DFT results

Within r2SCAN meta-GGA, the (11-20) surface of Co3Ni8IrSb12 [P-31m] (slab: large) is found to have an adsorption energy of H by r2SCAN of -0.60 eV, an adsorption energy of S by r2SCAN of -0.82 eV and an adsorption energy of H less that of S by r2SCAN of 0.22 eV. the (101̄3) B₂Ni₇Sc₃ surface [#194] (spin-unpolarized) was studied in GGA-PBEsol, where its surface energy equals 2.35 J/m². Within r2SCAN meta-GGA, Li3Mg2Ir [R-3m] is found to have a formation energy of -0.15 eV per atom. Within r2SCAN meta-GGA, CuTiTaO5 [Pnma] is found to have a density of 5.40 g/cm³, an energy above competing phases of 70 meV/atom and a cohesive energy of 6.47 eV/atom.